## HI adsorbed on Mo(321) precovered with 6.3 I per nm², 1.11 nm² cell
optB88-vdW//rev-vdW-DF2 results
remark: the same calculation in rev-vdW-DF2 missed its lab check on clean surfaces; an adsorbed state may be short-lived
energy of adsorption (negative = exothermic): -0.52 eV
E_ads − E_ads(clean surface), positive if weaker: 0.43 eV

## adsorbed IrH(CO)₄ on Ir(111) with preadsorbed O at 7.8 atoms/nm², 1.03 nm² cell
r2SCAN+rVV10//rev-vdW-DF2 results
remark: the same calculation in rev-vdW-DF2 missed its lab check on clean surfaces; the layer rearranges into a higher form than its reference, and a lower one may exist; an adsorbed state may be short-lived
energy of adsorption (negative = exothermic): -1.69 eV

## BF3 adsorbed on bare monoclinic HfO2(001), coverage 0.95 per nm², intact
r2SCAN+rVV10 results
remark: not checked against measurements; partly dissociated, with a bond stretched by over 18%; the surface is metastable, as it has a lower form; at best metastable, as a reacted form is lower in r2SCAN+rVV10; a bond of the surface opens
adsorption energy, defined as E(adsorbate/surface) − E(surface) − E(free adsorbate): -3.11 eV

## CoCp2 adsorbed on fluorinated β-Ga2O3(010), with 2.9 terminal F and 8.7 bridging F per nm², coverage 0.73 per nm², intact
rev-vdW-DF2//r2SCAN+rVV10 results
remark: not checked against measurements; the surface is metastable, as it has a lower form; a bond of the surface opens
adsorption energy, defined as E(adsorbate/surface) − E(surface) − E(free adsorbate): -1.85 eV

## InMe3 adsorbed on fluorinated α-Al2O3(0001), with 5.1 terminal F and 5.1 bridging F per nm², coverage 0.73 per nm², intact
ωB97M-V//r2SCAN+rVV10 results
remark: not checked against measurements; partly dissociated, with a bond stretched by over 18%; at best metastable, as a reacted form is lower in r2SCAN+rVV10; a bond of the surface opens
adsorption energy, defined as E(adsorbate/surface) − E(surface) − E(free adsorbate): -1.36 eV

## I adatom on Ru(0001) precovered with 1.3 hexafluoroacetylacetonate per nm², 1.59 nm² cell, hfac: hexafluoroacetylacetonate
rev-vdW-DF2 results
remark: this method missed its lab check on clean surfaces
energy of adsorption (negative = exothermic): -3.73 eV

## SiHCl₃ adsorbed on GaN(0001) with OH on 3/4 of the top Ga atoms and H₂O on the remaining 1/4, coverage 0.95 per nm², intact
r2SCAN+rVV10 results
remark: not checked against measurements; the slab has an unscreened polarization field; the surface is metastable, as it has a lower form; at best metastable, as a reacted form is lower in r2SCAN+rVV10
adsorption energy, defined as E(adsorbate/surface) − E(surface) − E(free adsorbate): -0.40 eV

## SiH₂I₂ on the Sc/Si-terminated ScSi(010) surface (c < a < b setting)
r2SCAN+rVV10//rev-vdW-DF2 results
remark: the same calculation in rev-vdW-DF2 missed its lab check; an adsorbate has partly split; some starts fell apart, so it may be short-lived
energy of adsorption (negative = exothermic): -3.31 eV
reaction energy to form it from the gases HI, SiH₄ and H₂: -4.71 eV

## RhF6 adsorbed on Rh(111) precovered with 6.0 NH per nm², 1.01 nm² cell
r2SCAN+rVV10//rev-vdW-DF2 results
remark: the same calculation in rev-vdW-DF2 missed its lab check on clean surfaces; the energy of spin polarization is rev-vdW-DF2's; the layer rearranges into a higher form than its reference, and a lower one may exist; the slab's lower magnetic state isn't used
energy of adsorption (negative = exothermic): -5.46 eV
E_ads − E_ads(clean surface), positive if weaker: -0.74 eV

## SiH3(NiPr2) adsorbed on α-cristobalite SiO2(101) with 4.9 F per nm², coverage 0.61 per nm², intact
RPBE-D3//r2SCAN+rVV10 results
remark: not checked against measurements
adsorption energy, defined as E(adsorbate/surface) − E(surface) − E(free adsorbate): -0.45 eV

## Si2Cl6 adsorbed on Si-terminated PtSi(011) (axes b < a < c) precovered with 3.8 CH3 per nm², 1.58 nm² cell
r2SCAN+rVV10//rev-vdW-DF2 results
remark: the same calculation in rev-vdW-DF2 missed its lab check on clean surfaces
energy of adsorption (negative = exothermic): -0.63 eV
E_ads − E_ads(clean surface), positive if weaker: -0.07 eV

## Sc(Me-amd)3 adsorbed on Al/Sc-terminated Al3Sc(111) precovered with 2.5 CH3CH(CH2)CH3 per nm², 2.03 nm² cell, Me-amd: N,N'-dimethylacetamidinate
r2SCAN+rVV10//rev-vdW-DF2 results
remark: the same calculation in rev-vdW-DF2 missed its lab check on clean surfaces
energy of adsorption (negative = exothermic): -2.06 eV
E_ads − E_ads(clean surface), positive if weaker: 0.66 eV

## Cl2 adsorbed on fluorinated monoclinic ZrO2(-111), with 18.0 F per nm², coverage 0.75 per nm², intact
RPBE-D3//r2SCAN+rVV10 results
remark: not checked against measurements; the surface is metastable, as it has a lower form
adsorption energy, defined as E(adsorbate/surface) − E(surface) − E(free adsorbate): -0.16 eV

## adsorbed IrF₆ on IrAl(110) (mixed Al/Ir termination, CH₃ precoverage 6.8 nm⁻²), 1.02 nm² cell
optB88-vdW//rev-vdW-DF2 results
remark: the same calculation in rev-vdW-DF2 missed its lab check on clean surfaces; an adsorbed state may be short-lived
energy of adsorption (negative = exothermic): -4.13 eV

## ZrCl₄ on As-dimer-terminated GaAs(100)-(2×2) with an H coverage of one per dimer, coverage 0.78 per nm², intact
HSE06-D3//r2SCAN+rVV10 results
remark: not checked against measurements
adsorption energy, defined as E(adsorbate/surface) − E(surface) − E(free adsorbate): -1.29 eV

## EtSH adsorbed on AlN(10-10), with one NH2 on each top Al and one H on each top N, coverage 1.08 per nm², intact
RPBE-D3//r2SCAN+rVV10 results
remark: not checked against measurements
adsorption energy, defined as E(adsorbate/surface) − E(surface) − E(free adsorbate): -0.47 eV